Task: estimate the PBE+D3(BJ) result for 1T-NbSe2 (-1.5% biaxial strain parallel to (0001), zero out-of-plane strain).
Answer: lowest Γ-point phonon frequency excluding acoustic modes (imaginary reported as negative) 152.8 cm^-1